Relaxed structures from a DFT study of these cases:
- an N vacancy with added 2 H near the interface of Al2O3 on GaN(0001)
- an N vacancy near the interface of Al2O3 on GaN(0001)

They can include metastable forms and reference structures, such as a clean host or a free molecule. Learned potentials proposed many of the starting structures, and made any amorphous part.

A periodic cell (Al52Ga75H6N74O79, charge -1), relaxed in r2SCAN:
286
Lattice="11.4785 0 0 -0.4415 11.47 0 -0.3313 -0.3754 23.6772" pbc="T T T"
N 7.872 5.497 0.026
N 0.79 10.111 0.006
N 8.753 2.463 0.112
N 2.528 4.014 0.092
N 10.972 4.797 0.134
N 4.764 6.259 0.143
N 6.956 8.56 0.137
N 6.544 0.176 0.233
N 0.34 1.699 0.193
N 1.689 7.075 0.228
N 3.907 9.378 0.17
N 10.027 7.837 0.256
N 9.156 10.897 0.276
Ga 5.162 1.483 0.682
Ga 2.162 2.199 0.717
Ga 7.364 3.741 0.681
Ga 2.541 10.626 0.749
Ga 10.485 3.021 0.786
Ga 4.323 4.469 0.753
Ga 1.239 5.266 0.826
Ga 9.585 6.011 0.806
Ga 6.567 6.752 0.764
Ga 3.502 7.577 0.782
Ga 0.324 8.376 0.776
Ga 5.664 9.831 0.833
Ga 10.966 11.348 0.8
Ga 8.303 0.74 0.858
Ga 8.677 9.092 0.874
N 5.184 1.434 2.665
N 2.12 2.204 2.676
N 10.521 2.995 2.731
N 7.408 3.73 2.673
N 4.326 4.477 2.702
N 9.633 6.02 2.748
N 6.559 6.783 2.713
N 3.492 7.556 2.696
N 0.309 8.366 2.678
N 2.531 10.605 2.71
N 10.949 11.389 2.738
N 8.286 0.704 2.781
N 1.264 5.314 2.778
N 8.705 9.109 2.787
N 5.638 9.853 2.764
Ga 5.654 3.204 3.34
Ga 1.709 7.14 3.326
Ga 6.506 0.177 3.378
Ga 3.43 0.919 3.355
Ga 0.361 1.706 3.371
Ga 8.745 2.494 3.382
Ga 2.57 3.979 3.387
Ga 10.979 4.775 3.425
Ga 7.865 5.499 3.371
Ga 4.796 6.256 3.351
Ga 10.044 7.823 3.371
Ga 6.949 8.567 3.404
Ga 3.862 9.33 3.398
Ga 0.775 10.104 3.406
Ga 9.175 10.892 3.401
H 1.589 7.86 4.755
N 6.506 0.136 5.324
N 3.43 0.86 5.311
N 0.351 1.692 5.324
N 8.769 2.466 5.334
N 5.683 3.171 5.295
N 2.602 3.876 5.319
N 7.914 5.496 5.317
N 4.885 6.202 5.281
N 9.942 7.849 5.308
N 6.929 8.579 5.342
N 3.811 9.223 5.34
N 9.166 10.892 5.347
N 11.043 4.766 5.36
N 0.732 10.127 5.357
Ga 4.352 4.452 5.916
Ga 6.581 6.77 5.948
Ga 3.333 7.264 5.908
Ga 11.365 -0.06 6.007
Ga 8.273 0.682 5.963
Ga 5.184 1.409 5.95
Ga 2.121 2.148 5.982
Ga 10.55 2.997 5.981
Ga 7.433 3.73 5.952
Ga 1.453 5.355 6.046
Ga 9.685 6.03 5.961
Ga 0.19 8.377 6.021
Ga 8.678 9.117 5.974
Ga 5.567 9.81 5.959
Ga 2.529 10.544 5.977
H 0.667 6.864 6.08
N 8.284 0.668 7.919
N 5.175 1.439 7.9
N 2.103 2.18 7.95
N 10.52 2.954 7.948
N 7.423 3.735 7.906
N 4.326 4.491 7.872
N 9.623 6.028 7.921
N 6.547 6.803 7.899
N 3.413 7.556 7.91
N 8.746 9.097 7.93
N 5.616 9.868 7.91
N 2.524 10.616 7.933
N -0.089 -0.081 7.965
N 0.319 8.367 8.006
N 1.235 5.225 8.054
Ga 6.505 0.187 8.55
Ga 8.743 2.448 8.539
Ga 5.645 3.223 8.503
Ga 4.762 6.29 8.479
Ga 6.964 8.608 8.515
Ga 3.846 9.334 8.529
Ga 3.426 0.912 8.586
Ga 0.35 1.678 8.636
Ga 2.589 3.956 8.564
Ga 10.918 4.749 8.582
Ga 7.857 5.526 8.551
Ga 1.657 7.057 8.571
Ga 10.052 7.797 8.603
Ga 0.782 10.109 8.643
Ga 9.184 10.881 8.583
N 5.638 3.248 10.434
N 4.781 6.314 10.412
N 6.486 0.242 10.503
N 3.402 0.919 10.549
N 8.741 2.447 10.484
N 2.613 3.962 10.533
N 7.816 5.531 10.522
N 6.984 8.662 10.452
N 3.847 9.371 10.486
N 9.213 10.887 10.535
N 0.347 1.64 10.642
N 10.868 4.743 10.572
N 1.688 7.034 10.579
N 10.058 7.755 10.56
N 0.8 10.035 10.609
Ga 7.396 3.717 11.048
Ga 1.226 5.213 10.99
Ga 10.473 2.931 11.143
Ga 4.384 4.552 11.071
Ga 6.509 6.864 11.064
Ga 3.483 7.58 11.08
Ga 8.765 9.112 11.097
Ga 5.625 9.916 11.052
Ga 8.274 0.667 11.178
Ga 5.151 1.517 11.167
Ga 2.129 2.207 11.217
Ga 2.541 10.61 11.217
Ga 9.533 6.017 11.278
Ga 0.335 8.243 11.253
Ga -0.517 11.28 11.308
H 8.299 0.618 12.713
O 1.102 5.029 12.835
O 6.58 7.381 12.835
O 4.809 1.932 12.947
O 7.32 3.378 12.88
O 4.774 4.779 12.921
O 3.878 7.503 12.89
O 9.065 8.974 12.932
O 5.341 9.991 12.877
O 1.833 2.45 13.063
O 10.393 3.002 13.09
O 9.027 6.136 13.143
O -0.259 10.72 13.109
O 2.561 10.849 13.11
O 0.217 7.867 13.177
Al 5.605 3.313 13.739
Al 8.136 7.676 13.659
Al 0.506 3.594 13.787
Al 5.291 8.374 13.8
Al 8.729 2.907 13.884
Al 4.02 6.063 13.918
Al 0.833 6.382 13.927
Al 4.179 10.887 13.931
Al 10.565 9.209 14.069
Al 1.129 11.159 14.306
Al 2.828 2.42 14.549
O 8.643 1.337 14.756
O -0.298 5.247 14.826
O 2.417 6.205 14.765
Al 9.334 5.742 14.915
O 6.96 8.619 14.857
O 5.519 0.469 15.018
O 4.11 3.611 15.001
O 4.249 9.416 14.971
O 5.076 6.852 15.065
O 9.644 7.63 15.11
O 0.403 0.805 15.163
O 3.02 0.772 15.248
O 6.638 2.984 15.233
O 8.974 4.019 15.189
O 0.714 9.653 15.242
O 9.437 10.247 15.225
Al 10.134 0.504 15.363
O 1.341 3.169 15.373
Al 7.01 1.179 15.591
O 7.523 5.942 15.659
Al 7.952 9.641 15.945
Al 6.493 7.317 16.125
Al 7.459 4.222 16.294
Al 4.483 0.848 16.502
Al 2.41 6.492 16.513
Al 0.612 1.969 16.631
Al -0.169 5.051 16.626
O 7.242 11.096 16.557
Al 4.349 3.973 16.729
Al 4.061 9.159 16.66
O 2.57 8.222 16.848
O 10.316 1.417 16.85
O 0.747 6.462 16.937
Al 0.976 9.135 16.896
O 9.725 5.83 16.961
Al 9.618 7.616 17.019
O 7.965 8.274 17.087
O 6.138 1.444 17.209
O 3.812 2.382 17.288
O 5.319 8.056 17.347
O 5.924 4.529 17.381
O 3.24 5.228 17.417
O 10.772 8.904 17.439
O -0.052 3.536 17.506
O 3.968 10.756 17.455
O 8.503 3.821 17.774
Al 9.573 2.468 18.024
Al 7.145 0.379 18.078
O 1.492 1.392 18.107
O 1.558 9.874 18.478
Al 9.062 5.363 18.694
O 8.49 1.202 18.759
Al 3.313 2.337 18.981
O 9.695 7.232 19.005
Al 5.066 7.683 19.064
Al 10.259 9.303 19.122
Al 1.524 -0.005 19.209
Al 5.896 4.642 19.213
O 5.899 10.807 19.248
O 2.128 3.685 19.328
O 8.669 10.131 19.333
O -0.637 11.02 19.317
Al 0.307 3.473 19.388
O 10.714 4.968 19.434
Al 2.926 5.325 19.372
O 4.648 6.016 19.429
O 3.744 8.822 19.416
Al 4.083 10.666 19.354
O 10.564 2.199 19.511
O 1.682 6.651 19.468
O 3.393 0.619 19.591
Al 1.942 8.456 19.647
Al 9.855 0.506 19.675
O 4.81 3.274 19.676
O 7.543 5.21 19.705
Al -0.19 6.67 19.806
O 6.495 8.104 19.927
Al 7.106 9.697 19.859
O 0.116 8.507 20.07
O 1.578 -0.259 21.13
O 6.743 2.097 21.339
O 0.542 3.635 21.31
O 3.045 5.133 21.297
O 3.975 10.637 21.314
O 9.319 0.632 21.407
O 5.812 4.773 21.515
O 10.78 6.321 21.546
O 2.038 8.672 21.46
O 3.399 2.295 21.551
Al 5.247 2.941 21.568
O 8.977 3.862 21.581
O 7.237 9.767 21.627
Al 3.161 0.468 21.686
Al 7.609 5.132 21.654
O 8.008 6.925 21.707
O 4.822 7.65 21.726
O 10.014 9.269 21.711
Al 0.472 9.611 21.752
Al 8.357 2.14 21.904
Al 2.234 3.65 21.887
Al 10.617 4.527 21.934
Al 6.624 8.077 21.884
Al 4.483 5.898 21.965
Al 3.664 9.018 22.002
Al 9.616 7.53 22.116
Al 8.759 10.485 22.14
H -0.012 1.305 22.849
H 6.249 -0.23 22.889
H 1.355 6.698 22.884
N 5.268 2.863 23.642
N 3.093 0.515 23.653

A periodic cell (Al52Ga75H6N74O79, charge +3), relaxed in r2SCAN:
286
Lattice="11.4785 0 0 -0.4415 11.47 0 -0.3313 -0.3754 23.6772" pbc="T T T"
N 7.858 5.485 0.034
N 8.737 2.446 0.104
N 2.527 3.998 0.057
N 10.952 4.779 0.104
N 0.803 10.083 0.066
N 6.544 0.157 0.224
N 0.34 1.687 0.172
N 4.749 6.253 0.171
N 6.969 8.544 0.155
N 3.908 9.351 0.184
N 1.674 7.06 0.289
N 10.055 7.826 0.328
N 9.156 10.883 0.285
Ga 5.172 1.475 0.635
Ga 7.352 3.725 0.647
Ga 2.165 2.189 0.661
Ga 10.469 3.005 0.73
Ga 4.314 4.447 0.713
Ga 6.563 6.738 0.747
Ga 2.566 10.628 0.697
Ga 8.299 0.725 0.835
Ga 1.221 5.219 0.763
Ga 9.569 5.979 0.773
Ga 3.488 7.561 0.788
Ga 0.344 8.367 0.817
Ga 5.674 9.816 0.805
Ga 10.961 11.345 0.752
Ga 8.681 9.082 0.873
N 5.218 1.43 2.645
N 2.117 2.169 2.659
N 10.487 2.971 2.698
N 7.395 3.703 2.662
N 4.311 4.455 2.689
N 1.233 5.2 2.744
N 9.584 5.955 2.736
N 6.545 6.771 2.717
N 2.599 10.636 2.69
N 10.933 11.408 2.718
N 8.294 0.67 2.774
N 3.45 7.537 2.758
N 0.327 8.116 2.818
N 8.725 9.075 2.81
N 5.646 9.837 2.758
Ga 3.496 0.973 3.322
Ga 0.336 1.754 3.337
Ga 5.655 3.196 3.31
Ga 2.571 3.93 3.329
Ga 7.82 5.456 3.345
Ga 4.798 6.223 3.3
Ga 6.518 0.166 3.356
Ga 8.719 2.467 3.351
Ga 10.927 4.728 3.363
Ga 1.754 6.906 3.398
Ga 9.945 7.707 3.374
Ga 6.946 8.55 3.387
Ga 3.886 9.335 3.359
Ga 0.912 10.523 3.447
Ga 9.17 10.867 3.395
H 0.418 8.748 3.61
N 6.509 0.144 5.314
N 3.429 0.908 5.294
N 0.348 1.68 5.303
N 8.739 2.454 5.314
N 5.649 3.193 5.28
N 2.546 3.956 5.3
N 10.938 4.743 5.323
N 7.839 5.502 5.304
N 4.755 6.234 5.253
N 10.065 7.782 5.326
N 6.959 8.566 5.339
N 3.833 9.277 5.327
N 0.797 10.104 5.324
N 9.188 10.861 5.344
Ga 3.324 7.425 5.726
Ga 5.2 1.428 5.948
Ga 7.406 3.719 5.949
Ga 4.33 4.457 5.912
Ga 6.516 6.778 5.936
Ga 5.622 9.832 5.947
Ga 11.36 -0.068 6.016
Ga 8.282 0.667 5.953
Ga 2.104 2.166 5.971
Ga 10.493 2.938 5.981
Ga 1.202 5.133 5.999
Ga 9.591 5.997 5.978
Ga 0.261 8.377 6.021
Ga 8.722 9.086 5.979
Ga 2.584 10.607 5.986
N 3.298 7.334 7.707
H 3.365 8.346 7.727
N 8.323 0.672 7.903
N 5.179 1.442 7.895
N 2.079 2.206 7.922
N 10.517 2.938 7.93
N 7.414 3.734 7.896
N 4.309 4.494 7.851
N 1.185 5.229 7.929
N 9.597 6.014 7.914
N 6.528 6.819 7.878
N 0.348 8.312 7.923
N 8.763 9.085 7.92
N 5.663 9.904 7.901
N 2.537 10.643 7.931
N -0.06 -0.109 7.951
Ga 5.641 3.232 8.511
Ga 2.574 3.975 8.549
Ga 4.786 6.265 8.471
Ga 6.984 8.605 8.54
Ga 6.572 0.257 8.57
Ga 3.411 1.003 8.601
Ga 8.742 2.455 8.553
Ga 10.869 4.725 8.597
Ga 7.829 5.522 8.568
Ga 1.594 6.995 8.596
Ga 10.038 7.774 8.604
Ga 9.201 10.871 8.598
Ga 0.339 1.665 8.652
Ga 0.792 10.086 8.656
Ga 4.007 9.808 8.759
N 5.63 3.257 10.426
N 4.772 6.336 10.379
N 6.494 0.255 10.505
N 3.399 0.927 10.54
N 8.744 2.455 10.481
N 2.598 3.982 10.491
N 7.807 5.539 10.52
N 1.695 7.031 10.538
N 10.074 7.751 10.536
N 6.994 8.671 10.457
N 9.223 10.886 10.531
N 0.345 1.634 10.628
N 10.874 4.744 10.552
N 3.872 9.408 10.552
N 0.803 10.014 10.591
Ga 1.22 5.211 11.023
Ga 7.393 3.721 11.062
Ga 4.378 4.562 11.071
Ga 6.506 6.871 11.091
Ga 3.488 7.586 11.086
Ga 8.784 9.11 11.116
Ga 5.695 9.94 11.147
Ga 8.295 0.679 11.199
Ga 5.151 1.529 11.186
Ga 2.12 2.221 11.216
Ga 10.476 2.929 11.17
Ga 9.53 6.02 11.297
Ga 0.333 8.233 11.281
Ga 2.51 10.635 11.272
Ga -0.515 11.275 11.335
H 8.311 0.59 12.728
O 1.106 5.04 12.837
O 6.585 7.412 12.838
O 4.781 1.937 12.949
O 7.32 3.357 12.87
O 4.795 4.791 12.895
O 3.895 7.526 12.872
O 9.083 8.964 12.93
O 5.339 10.042 12.92
O 1.842 2.462 13.034
O 10.401 3.014 13.087
O 9.037 6.135 13.135
O -0.242 10.714 13.111
O 2.545 10.827 13.112
O 0.232 7.846 13.152
Al 8.145 7.679 13.688
Al 5.612 3.308 13.756
Al 0.519 3.603 13.808
Al 5.298 8.418 13.838
Al 8.727 2.913 13.907
Al 4.057 6.081 13.904
Al 0.858 6.389 13.955
Al 4.145 10.949 13.989
Al 10.57 9.203 14.106
Al 1.132 11.114 14.355
Al 2.865 2.387 14.51
O 2.462 6.194 14.739
O 8.673 1.335 14.753
O -0.262 5.235 14.838
Al 9.361 5.744 14.925
O 6.969 8.642 14.861
O 5.566 0.499 15.03
O 4.135 3.598 14.979
O 4.251 9.451 14.987
O 5.089 6.881 15.062
O 9.643 7.635 15.102
O 3.095 0.718 15.19
O 0.45 0.764 15.237
O 6.675 2.991 15.221
O 8.981 4.038 15.188
O 0.702 9.57 15.23
O 9.447 10.267 15.231
O 1.391 3.132 15.342
Al 10.167 0.525 15.4
Al 7.052 1.192 15.61
O 7.545 5.97 15.661
Al 7.962 9.665 15.952
Al 6.508 7.339 16.141
Al 7.461 4.246 16.286
Al 4.532 0.862 16.517
Al 2.478 6.528 16.477
Al -0.102 5.156 16.646
O 7.267 11.117 16.58
Al 0.649 2.031 16.656
Al 4.33 3.973 16.714
Al 4.098 9.195 16.68
O 10.336 1.557 16.824
O 0.761 6.671 16.775
O 2.652 8.227 16.857
Al 0.963 8.958 16.875
O 9.765 5.843 16.975
Al 9.597 7.623 17.036
O 7.961 8.296 17.096
O 6.167 1.475 17.226
O 3.808 2.376 17.267
O 5.907 4.546 17.349
O 3.194 5.215 17.406
O 5.342 8.075 17.363
O 10.74 8.909 17.437
O 0.128 3.663 17.521
O 4.002 10.781 17.485
O 8.495 3.848 17.777
Al 9.496 2.459 18.048
Al 7.132 0.373 18.097
O 1.53 1.428 18.145
O 1.541 9.819 18.457
Al 9.059 5.374 18.713
O 8.489 1.176 18.78
Al 3.273 2.311 18.952
O 9.684 7.214 19.023
Al 5.074 7.68 19.069
Al 10.284 9.335 19.106
Al 1.546 -0.038 19.178
Al 5.882 4.637 19.174
O 5.915 10.79 19.271
O -0.62 11.048 19.287
Al 0.318 3.481 19.378
O 2.151 3.682 19.407
Al 2.914 5.335 19.37
O 4.636 6.012 19.419
O 1.638 6.646 19.428
O 8.702 10.128 19.409
Al 4.105 10.654 19.378
O 10.553 2.224 19.478
O 10.684 4.957 19.514
O 3.749 8.814 19.461
O 3.391 0.593 19.611
Al 1.936 8.447 19.647
Al 9.878 0.517 19.69
O 4.811 3.263 19.657
O 7.518 5.212 19.708
Al -0.217 6.681 19.846
O 6.503 8.086 19.949
Al 7.122 9.679 19.871
O 0.098 8.519 20.096
O 1.579 -0.3 21.142
O 6.726 2.06 21.342
O 0.526 3.596 21.317
O 3.023 5.166 21.31
O 3.984 10.621 21.341
O 9.345 0.638 21.426
Al 5.238 2.928 21.514
O 5.796 4.759 21.542
O 2.031 8.624 21.483
Al 3.165 0.455 21.647
O 3.414 2.282 21.556
O 8.947 3.851 21.582
Al 7.591 5.124 21.627
O 10.802 6.333 21.595
O 7.24 9.753 21.649
O 8.03 6.911 21.747
Al 2.235 3.64 21.814
O 4.838 7.633 21.759
O 10.038 9.259 21.791
Al 0.473 9.577 21.75
Al 8.343 2.126 21.884
Al 10.6 4.517 21.867
Al 6.636 8.061 21.879
Al 4.476 5.89 21.971
Al 3.667 8.99 21.984
Al 8.765 10.476 22.128
Al 9.631 7.526 22.161
H -0.014 1.301 22.827
H 6.254 -0.253 22.879
H 1.325 6.719 22.944
N 3.098 0.508 23.641
N 5.266 2.852 23.641

A periodic cell (Al52Ga75H6N74O79, charge +3), relaxed in r2SCAN:
286
Lattice="11.4785 0 0 -0.4415 11.47 0 -0.3313 -0.3754 23.6772" pbc="T T T"
N 7.846 5.489 0.038
N 0.801 10.1 0.05
N 8.732 2.452 0.11
N 2.526 4.004 0.06
N 10.949 4.777 0.088
N 6.538 0.167 0.226
N 0.337 1.69 0.175
N 4.745 6.26 0.176
N 6.963 8.547 0.167
N 3.904 9.36 0.181
N 1.677 7.063 0.279
N 10.046 7.825 0.324
N 9.151 10.885 0.292
Ga 5.165 1.486 0.639
Ga 2.162 2.196 0.664
Ga 10.467 3.007 0.728
Ga 7.344 3.729 0.652
Ga 4.309 4.459 0.728
Ga 1.214 5.22 0.748
Ga 2.563 10.64 0.692
Ga 8.294 0.731 0.836
Ga 9.564 5.968 0.752
Ga 6.552 6.741 0.758
Ga 3.492 7.573 0.784
Ga 0.344 8.382 0.768
Ga 5.668 9.828 0.803
Ga 10.959 11.35 0.756
Ga 8.676 9.085 0.873
N 5.213 1.449 2.649
N 2.109 2.186 2.662
N 10.487 2.969 2.7
N 7.388 3.712 2.669
N 4.302 4.483 2.711
N 1.224 5.214 2.744
N 9.579 5.931 2.717
N 6.527 6.781 2.738
N 2.598 10.655 2.679
N 10.932 11.404 2.725
N 8.292 0.675 2.778
N 3.446 7.559 2.762
N 0.334 8.146 2.754
N 8.732 9.063 2.829
N 5.646 9.853 2.757
Ga 3.49 0.99 3.324
Ga 0.334 1.751 3.347
Ga 8.715 2.477 3.349
Ga 5.645 3.216 3.322
Ga 2.564 3.944 3.342
Ga 7.81 5.465 3.347
Ga 4.774 6.251 3.346
Ga 1.744 6.939 3.305
Ga 9.971 7.678 3.285
Ga 6.51 0.183 3.357
Ga 10.926 4.719 3.369
Ga 6.938 8.561 3.381
Ga 3.88 9.358 3.359
Ga 9.166 10.869 3.388
Ga 0.921 10.525 3.458
H 0.356 8.761 3.565
N 10.338 7.634 5.226
N 6.504 0.181 5.315
N 3.421 0.938 5.288
N 0.34 1.655 5.312
N 8.734 2.49 5.313
N 5.638 3.231 5.289
N 2.534 3.978 5.31
N 10.941 4.728 5.33
N 7.841 5.535 5.308
N 4.72 6.288 5.306
N 6.891 8.587 5.337
N 3.823 9.351 5.308
N 0.791 10.065 5.313
N 9.163 10.888 5.347
H 9.986 8.539 5.53
Ga 4.312 4.488 5.941
Ga 8.252 0.745 5.974
Ga 5.182 1.462 5.961
Ga 2.095 2.174 5.989
Ga 10.497 2.923 5.997
Ga 7.394 3.748 5.964
Ga 1.189 5.113 6.05
Ga 9.598 5.97 5.996
Ga 6.508 6.783 5.974
Ga 3.439 7.572 5.968
Ga 0.635 8.181 5.966
Ga 5.555 9.896 5.975
Ga 2.553 10.648 6
Ga 10.932 11.356 6.033
Ga 8.376 9.375 6.149
N 8.287 0.663 7.914
N 5.168 1.444 7.895
N 2.088 2.189 7.933
N 10.515 2.94 7.941
N 7.412 3.737 7.903
N 4.308 4.5 7.87
N 9.599 6.015 7.914
N 6.528 6.807 7.901
N 3.411 7.56 7.891
N 0.373 8.287 7.889
N 5.62 9.874 7.907
N 2.525 10.623 7.92
N -0.08 -0.116 7.957
N 1.212 5.25 7.959
N 8.736 9.095 7.957
Ga 5.634 3.225 8.525
Ga 4.761 6.279 8.512
Ga 6.501 0.202 8.581
Ga 3.421 0.927 8.605
Ga 8.729 2.45 8.569
Ga 2.582 3.956 8.57
Ga 10.884 4.733 8.612
Ga 7.829 5.521 8.587
Ga 1.68 7.039 8.621
Ga 10.076 7.775 8.576
Ga 6.93 8.591 8.584
Ga 3.85 9.36 8.565
Ga 0.79 10.067 8.629
Ga 9.193 10.903 8.64
Ga 0.346 1.659 8.656
N 5.628 3.245 10.438
N 4.774 6.315 10.418
N 6.48 0.247 10.511
N 3.394 0.912 10.541
N 8.738 2.444 10.49
N 2.597 3.966 10.507
N 7.809 5.53 10.531
N 10.067 7.754 10.515
N 6.975 8.66 10.481
N 3.846 9.366 10.482
N 0.339 1.624 10.628
N 10.872 4.737 10.559
N 1.695 7.018 10.567
N 0.791 10.004 10.573
N 9.21 10.884 10.553
Ga 1.222 5.203 11.028
Ga 7.39 3.712 11.071
Ga 4.376 4.547 11.09
Ga 6.5 6.855 11.115
Ga 3.488 7.583 11.112
Ga 8.769 9.102 11.119
Ga 5.62 9.927 11.096
Ga 8.266 0.668 11.214
Ga 5.136 1.515 11.19
Ga 2.119 2.198 11.214
Ga 10.472 2.918 11.173
Ga 2.528 10.599 11.227
Ga 9.532 6.021 11.295
Ga 0.331 8.228 11.275
Ga -0.511 11.262 11.332
H 8.291 0.594 12.742
O 1.104 5.024 12.843
O 7.319 3.347 12.878
O 4.802 4.784 12.912
O 6.585 7.389 12.861
O 3.897 7.517 12.897
O 9.083 8.951 12.93
O 5.316 10.024 12.892
O 4.758 1.944 12.955
O 1.834 2.443 13.031
O 10.401 3.004 13.091
O 9.042 6.129 13.136
O -0.246 10.704 13.111
O 2.542 10.813 13.088
O 0.223 7.836 13.15
Al 8.145 7.671 13.695
Al 5.611 3.303 13.761
Al 0.525 3.585 13.807
Al 5.297 8.415 13.833
Al 8.729 2.905 13.911
Al 4.062 6.072 13.919
Al 0.859 6.381 13.95
Al 4.139 10.937 13.971
Al 10.572 9.194 14.101
Al 1.137 11.099 14.341
Al 2.878 2.371 14.491
O 2.459 6.183 14.744
O 8.677 1.329 14.761
O -0.261 5.235 14.845
Al 9.364 5.736 14.921
O 6.967 8.639 14.866
O 5.569 0.487 15.017
O 4.134 3.589 14.984
O 4.254 9.448 14.985
O 5.084 6.872 15.086
O 9.64 7.625 15.106
O 0.458 0.749 15.239
O 3.101 0.704 15.18
O 6.675 2.984 15.226
O 8.981 4.033 15.192
O 0.705 9.557 15.227
O 9.449 10.259 15.232
O 1.4 3.121 15.339
Al 10.174 0.517 15.4
Al 7.052 1.182 15.605
O 7.55 5.967 15.669
Al 7.963 9.66 15.952
Al 6.507 7.335 16.145
Al 7.461 4.241 16.286
Al 4.532 0.852 16.505
Al 2.483 6.525 16.477
Al -0.096 5.16 16.647
O 7.266 11.109 16.581
Al 0.656 2.028 16.65
Al 4.326 3.965 16.714
Al 4.102 9.192 16.675
O 10.344 1.557 16.822
O 0.765 6.677 16.783
O 2.659 8.223 16.864
Al 0.962 8.941 16.871
O 9.771 5.839 16.99
Al 9.594 7.617 17.031
O 7.962 8.294 17.101
O 6.163 1.466 17.22
O 3.808 2.367 17.266
O 5.904 4.541 17.348
O 3.191 5.209 17.412
O 5.347 8.08 17.371
O 10.739 8.9 17.439
O 0.135 3.668 17.525
O 4.001 10.777 17.485
O 8.494 3.844 17.782
Al 9.495 2.454 18.044
Al 7.129 0.368 18.094
O 1.528 1.432 18.151
O 1.539 9.815 18.456
Al 9.058 5.369 18.717
O 8.487 1.171 18.778
Al 3.27 2.307 18.947
O 9.682 7.208 19.036
Al 5.071 7.681 19.072
Al 10.28 9.333 19.103
Al 1.543 -0.04 19.174
Al 5.878 4.636 19.167
O 5.913 10.791 19.275
O -0.624 11.046 19.285
Al 0.32 3.472 19.375
O 2.153 3.679 19.416
Al 2.912 5.335 19.369
O 4.634 6.013 19.423
O 1.633 6.644 19.434
O 8.7 10.126 19.421
Al 4.103 10.655 19.374
O 10.549 2.221 19.478
O 10.678 4.946 19.543
O 3.748 8.814 19.474
O 3.391 0.594 19.612
Al 1.933 8.447 19.646
Al 9.874 0.515 19.692
O 4.81 3.263 19.657
O 7.511 5.211 19.71
Al -0.219 6.681 19.851
Al 7.118 9.68 19.876
O 6.498 8.087 19.958
O 0.094 8.523 20.099
O 1.576 -0.293 21.137
O 0.526 3.583 21.32
O 3.018 5.17 21.315
O 3.983 10.627 21.344
O 9.34 0.64 21.43
O 6.717 2.057 21.356
Al 5.232 2.931 21.512
O 5.789 4.759 21.549
O 2.026 8.628 21.484
Al 3.164 0.46 21.643
O 3.416 2.285 21.561
O 8.935 3.851 21.584
Al 7.581 5.124 21.624
O 10.801 6.338 21.601
Al 0.468 9.585 21.739
O 7.233 9.753 21.657
Al 2.235 3.64 21.811
Al 10.595 4.516 21.839
O 8.02 6.91 21.751
O 4.835 7.634 21.768
O 10.031 9.261 21.796
Al 8.336 2.127 21.887
Al 6.63 8.062 21.883
Al 4.472 5.891 21.973
Al 3.664 8.995 21.976
Al 8.76 10.478 22.131
Al 9.621 7.527 22.153
H -0.014 1.301 22.83
H 6.246 -0.239 22.881
H 1.345 6.711 22.933
N 3.095 0.518 23.641
N 5.258 2.863 23.654
